Compound & Case & Method & Remark & Change in adsorbate binding energy from the clean surface (positive = weakened, negative = strengthened) [eV] \\
\hline
MoO2I2(ads) on Si-precovered Mo(321) with an Si areal density of 5.4 × 10^14 cm⁻² & surface cell area 1.11 nm² & rev-vdW-DF2 & this method missed its lab check on clean surfaces; it may split as it lands; the clean surface was searched harder than the layer & 2.58 \\
CH3CH(CH3)OH on the DMBD-covered Ru(0001) surface (1.3 DMBD nm⁻²) & 1.59 nm² cell, dmbd: 2,3-dimethylbutadiene & r2SCAN+rVV10//rev-vdW-DF2 & the same calculation in rev-vdW-DF2 missed its lab check on clean surfaces; the clean surface's cell may differ in width & 0.14 \\